We ran r2SCAN+rVV10 on monoclinic NiPtSe4 (P2/m, No. 10) and found that its zz component of the Ni electric-field-gradient tensor in its principal axis system is 0.87 ×10²¹ V/m², its Ni quadrupolar asymmetry parameter η_Q is 0.90, its magnitude of C_Q(Ni) is 3.40 MHz and its highest pure quadrupole resonance frequency of nickel is 1.91 MHz.
When orthorhombic ScWMo2 (Imm2, No. 44) is calculated with r2SCAN, the Sc 3d PDOS at E_F (states/eV/Sc atom) is 0.57, the W 5d PDOS at E_F (states/eV/W atom) is 0.56 and the Mo 4d PDOS at E_F (states/eV/Mo atom) is 0.77.